First-principles data

r2SCAN+rVV10 gives trigonal BaMg₂Bi₂ (10-11) deposited on trigonal SrMg₂Sb₂ (10-11) a separation work of 1.03 J m-2, a d_min (film–substrate) of 2.85 Å and an interface dipole (ID) of -0.06 eV.